α-quartz silica (P3_221), F at an interstitial site neighboring H at an interstitial site, +1 charge state, S = 1/2, symmetry close to C1 by DD-PBE0 on HSE06 geometries (remark: HSE06, which gave the structure, may spread the hole too far) => N↑ − N↓ summed over all F atoms 0.11 electrons, N↑ − N↓ summed over all H atoms 0.00 electrons, N↑ − N↓ summed over all O atoms 0.91 electrons, N↑ − N↓ summed over all Si atoms -0.02 electrons
monoclinic HfO2 (P21/c), F on O's site next to N on O's site, charge +1, spin 1/2, on the O site with 3 Hf at a mean 2.08 Å and the O site with 3 Hf at a mean 2.08 Å, about C1 symmetry by DD-PBE0 on HSE06 geometries (remark: this charge is never the stable one) => N↑ − N↓ summed over all F atoms 0.01 electrons, N↑ − N↓ summed over all Hf atoms 0.00 electrons, N↑ − N↓ summed over all N atoms 0.84 electrons, N↑ − N↓ summed over all O atoms 0.15 electrons